DFT results

Formula, System, Functional, Remark, Result
a-In-Zn-O (cation ratio In:Zn = 1:1), "In atom (bonded to 5 O and 1 H; to 5 O without the defect; 1.84 Å from the defect) at interstitial H (charge -1; as H on metal; nearest metals Zn at 1.7 Å, In at 1.8 Å, Zn at 2.5 Å, In at 2.8 Å and Zn at 3.3 Å)", HSE06 on r2SCAN geometries, "such values missed their lab check, which had only other elements; a learned potential made the glass; usually not the lowest form at this charge", C_Q(¹¹⁵In) 333 MHz
amorphous InGaZnO4, "In atom (bonded to 6 O at 2.09 to 2.35 Å), defect-free, quenched sample 8", HSE06 on r2SCAN geometries, "such values missed their lab check, which had only other elements; a learned potential made the glass", C_Q(¹¹⁵In) 148 MHz
amorphous phase of In-Ga-Zn-O with 5:1:6 cation stoichiometry, "In atom (bonded to 5 O; to 6 O without the defect; 2.41 Å from the defect) at an O vacancy (charge +2; the missing O was bonded to 2 In and 2 Zn; nearest metals Zn at 2.3 Å, In at 2.4 Å, Zn at 2.5 Å, In at 2.6 Å and Zn at 3.0 Å)", HSE06 on r2SCAN geometries, "such values missed their lab check, which had only other elements; a learned potential made the glass", C_Q(¹¹⁵In) 197 MHz
amorphous phase of In-Ga-Zn-O with 2:2:1 cation stoichiometry, "In atom (bonded to 6 O at 2.07 to 2.25 Å), pristine structure from quench run 7", r2SCAN with semicore states, "such values missed their lab check, which had only other elements; a learned potential made the glass", C_Q(¹¹⁵In) -148 MHz
amorphous phase of In-Ga-Zn-O with 2:1:1 cation stoichiometry, "In atom (bonded to 5 O and 1 H; to 6 O without the defect; 2.08 Å from the defect) at an O vacancy holding one H (charge +1; as H on metal; the missing O was bonded to 3 In and 1 Zn; nearest metals Zn at 1.9 Å, In at 2.2 Å, In at 2.4 Å, In at 2.6 Å and In at 3.5 Å)", LAK on r2SCAN geometries, "such values missed their lab check, which had only other elements; a learned potential made the glass", C_Q(¹¹⁵In) -230 MHz
amorphous phase of In-Ga-Zn-O with 4:1:1 cation stoichiometry, "In atom (with a share of the trapped electrons; neighbours O at 2.10, 2.17, 2.24 and 2.29 Å; nearest metal In at 2.92 Å; 1.67 Å from the defect) at an O vacancy holding one H (charge -1; as H on metal; the missing O was bonded to 3 In and 1 Ga; nearest metals In at 1.6 Å, In at 1.7 Å, In at 2.5 Å, In at 3.3 Å and In at 3.4 Å)", HSE06 on r2SCAN geometries, "such values missed their lab check, which had only other elements; a learned potential made the glass; it may ionize in a larger cell; metals trap two of the electrons, and in HSE06 such forms are almost never as stable as charge +1; the sign means little, as η is near 1", C_Q(¹¹⁵In) 263 MHz; quadrupolar asymmetry parameter η_Q 0.98
amorphous phase of In-Ga-Zn-O with 3:2:1 cation stoichiometry, "In atom (bonded to 5 O at 2.07 to 2.17 Å), pristine structure from quench run 2", r2SCAN with semicore states, "such values missed their lab check, which had only other elements; a learned potential made the glass", C_Q(¹¹⁵In) 217 MHz
amorphous In-Ga oxide (In:Ga = 1:1), "In atom (bonded to 7 O; 3.38 Å from the defect) at interstitial H (charge +1; as a hydroxyl; nearest metals In at 2.6 Å, In at 2.7 Å, In at 2.7 Å, In at 3.0 Å and Ga at 3.0 Å)", HSE06 on r2SCAN geometries, "such values missed their lab check, which had only other elements; a learned potential made the glass; includes a lasting rearrangement of the glass", C_Q(¹¹⁵In) 177 MHz
amorphous phase of In-Ga-Zn-O with 1:2:1 cation stoichiometry, "In atom (bonded to 5 O; 3.45 Å from the defect) at an O vacancy holding one H (charge +1; as H on metal; the missing O was bonded to 1 In, 2 Ga and 1 Zn; nearest metals Zn at 1.9 Å, In at 2.0 Å, Ga at 2.4 Å, Ga at 2.9 Å and Ga at 3.2 Å)", LAK on r2SCAN geometries, "such values missed their lab check, which had only other elements; a learned potential made the glass; includes a lasting rearrangement of the glass", C_Q(¹¹⁵In) 262 MHz
amorphous phase of In-Ga-Zn-O with 3:1:1 cation stoichiometry, "In atom (bonded to 6 O; 3.66 Å from the defect) at an O vacancy holding two H (charge 0; as two H on metals; the missing O was bonded to 3 In and 1 Ga; nearest metals Ga at 1.8 Å, In at 2.3 Å, In at 2.7 Å, In at 2.7 Å and In at 3.4 Å)", LAK on r2SCAN geometries, "such values missed their lab check, which had only other elements; a learned potential made the glass", C_Q(¹¹⁵In) -139 MHz
amorphous phase of In-Ga-Zn-O with 1:1:2 cation stoichiometry, "In atom (bonded to 4 O; to 5 O without the defect; 2.88 Å from the defect) at an O vacancy holding two H (charge +2; as one H on metal and a hydroxyl; the missing O was bonded to 3 In and 1 Zn; nearest metals Zn at 1.9 Å, In at 2.0 Å, In at 2.3 Å, In at 2.9 Å and Zn at 3.7 Å)", LAK on r2SCAN geometries, "such values missed their lab check, which had only other elements; a learned potential made the glass", C_Q(¹¹⁵In) -378 MHz
amorphous In-Ga-Zn oxide (In:Ga:Zn = 1:3:6), "In atom (with a share of the trapped electrons; neighbours O at 2.18, 2.22, 2.28 and 2.28 Å; nearest metal Zn at 2.94 Å; 2.71 Å from the defect) at interstitial H (charge -1; as a hydroxyl; nearest metals Zn at 2.4 Å, Zn at 2.4 Å, Zn at 2.6 Å, Zn at 2.7 Å and In at 2.7 Å)", HSE06 on r2SCAN geometries, "such values missed their lab check, which had only other elements; a learned potential made the glass; it may ionize in a larger cell; metals trap two of the electrons, and in HSE06 such forms are almost never as stable as charge +1", C_Q(¹¹⁵In) -241 MHz; quadrupolar asymmetry parameter η_Q 0.16
amorphous phase of In-Ga-Zn-O with 10:1:1 cation stoichiometry, "In atom (bonded to 5 O at 2.08 to 2.25 Å), pristine structure from quench run 1", DFT (r2SCAN), "such values missed their lab check, which had only other elements; a learned potential made the glass", C_Q(¹¹⁵In) 231 MHz; quadrupolar asymmetry parameter η_Q 0.67
amorphous phase of In-Ga-Zn-O with 5:1:3 cation stoichiometry, "In atom (bonded to 6 O at 2.11 to 2.34 Å), pristine structure from quench run 4", r2SCAN with semicore states, "such values missed their lab check, which had only other elements; a learned potential made the glass", C_Q(¹¹⁵In) -189 MHz
amorphous In2O3, "In atom (bonded to 6 O; 3.91 Å from the defect) at interstitial H (charge -1; as a hydroxyl; nearest metals In at 2.7 Å, In at 2.8 Å, In at 2.9 Å, In at 3.0 Å and In at 3.1 Å)", DFT (r2SCAN), "such values missed their lab check, which had only other elements; a learned potential made the glass; it may ionize in a larger cell; metals trap two of the electrons, and in HSE06 such forms are almost never as stable as charge +1", C_Q(¹¹⁵In) 128 MHz; quadrupolar asymmetry parameter η_Q 0.44
a-In-Ga-O (cation ratio In:Ga = 3:1), "In atom (with a share of the trapped electrons; neighbours O at 2.11, 2.11, 2.26 and 2.42 Å; nearest metal Ga at 2.74 Å; 1.66 Å from the defect) at an O vacancy holding one H (charge -1; as H on metal; the missing O was bonded to 3 In and 1 Ga; nearest metals Ga at 1.3 Å, In at 1.7 Å, In at 2.6 Å, In at 2.6 Å and In at 3.7 Å)", HSE06 on r2SCAN geometries, "such values missed their lab check, which had only other elements; a learned potential made the glass; metals trap two of the electrons, and in HSE06 such forms are almost never as stable as charge +1", C_Q(¹¹⁵In) -303 MHz; quadrupolar asymmetry parameter η_Q 0.61
amorphous phase of In-Ga-Zn-O with 2:3:1 cation stoichiometry, "In atom (bonded to 5 O; 3.65 Å from the defect) at interstitial H (charge -1; as H on metal; nearest metals Zn at 1.6 Å, Ga at 1.9 Å, Zn at 2.3 Å, Ga at 2.8 Å and Ga at 3.0 Å)", LAK on r2SCAN geometries, "such values missed their lab check, which had only other elements; a learned potential made the glass; usually not the lowest form at this charge", C_Q(¹¹⁵In) 178 MHz
amorphous phase of In-Ga-Zn-O with 3:1:2 cation stoichiometry, "In atom (with a share of the trapped electrons; neighbours O at 2.08, 2.16, 2.17 and 2.57 Å; nearest metal Zn at 3.14 Å; 3.02 Å from the defect) at interstitial H (charge -1; as a hydroxyl; nearest metals Zn at 2.5 Å, Ga at 2.9 Å, In at 2.9 Å, Ga at 2.9 Å and In at 3.0 Å)", DFT (r2SCAN), "such values missed their lab check, which had only other elements; a learned potential made the glass; it may ionize in a larger cell; metals trap two of the electrons, and in HSE06 such forms are almost never as stable as charge +1", C_Q(¹¹⁵In) -193 MHz; quadrupolar asymmetry parameter η_Q 0.45
amorphous In-Ga-Zn oxide (In:Ga:Zn = 4:2:3), "In atom (bonded to 5 O at 2.07 to 2.20 Å), defect-free, quenched sample 6", r2SCAN with semicore states, "such values missed their lab check, which had only other elements; a learned potential made the glass", C_Q(¹¹⁵In) 273 MHz
a-In-Ga-O (cation ratio In:Ga = 2:1), "In atom (bonded to 6 O at 2.11 to 2.49 Å), pristine structure from quench run 1", DFT (r2SCAN), "such values missed their lab check, which had only other elements; a learned potential made the glass; the sign means little, as η is near 1", C_Q(¹¹⁵In) -192 MHz; quadrupolar asymmetry parameter η_Q 0.92
amorphous In-Ga-Zn oxide (In:Ga:Zn = 1:1:4), "In atom (bonded to 5 O; 3.69 Å from the defect) at interstitial H (charge -1; as H on metal; nearest metals Zn at 1.6 Å, Zn at 2.0 Å, Zn at 2.5 Å, Zn at 2.7 Å and Zn at 3.1 Å)", DFT (r2SCAN), "such values missed their lab check, which had only other elements; a learned potential made the glass; usually not the lowest form at this charge", C_Q(¹¹⁵In) -208 MHz; quadrupolar asymmetry parameter η_Q 0.38
amorphous In-Ga-Zn oxide (In:Ga:Zn = 2:1:2), "In atom (with a share of the trapped electrons; neighbours O at 2.11, 2.14, 2.18, 2.22 and 2.43 Å; nearest metal In at 2.79 Å; 3.56 Å from the defect) at an O vacancy holding one H (charge -1; as H on metal; the missing O was bonded to 1 In, 1 Ga and 1 Zn; nearest metals Ga at 1.9 Å, Zn at 1.9 Å, In at 2.2 Å, In at 3.5 Å and Ga at 3.5 Å)", HSE06 on r2SCAN geometries, "such values missed their lab check, which had only other elements; a learned potential made the glass; it may ionize in a larger cell; metals trap two of the electrons, and in HSE06 such forms are almost never as stable as charge +1", C_Q(¹¹⁵In) -173 MHz; quadrupolar asymmetry parameter η_Q 0.78
a-In-Zn-O (cation ratio In:Zn = 5:1), "In atom (with a share of the trapped electrons; neighbours O at 2.16, 2.22, 2.26, 2.26 and 2.34 Å; nearest metal Zn at 3.12 Å; 5.85 Å from the defect) at interstitial H (charge -1; as a hydroxyl; nearest metals In at 2.6 Å, In at 2.7 Å, In at 2.8 Å, In at 2.9 Å and In at 2.9 Å)", HSE06 on r2SCAN geometries, "such values missed their lab check, which had only other elements; a learned potential made the glass; it may ionize in a larger cell; metals trap two of the electrons, and in HSE06 such forms are almost never as stable as charge +1; includes a lasting rearrangement of the glass", C_Q(¹¹⁵In) -125 MHz; quadrupolar asymmetry parameter η_Q 0.51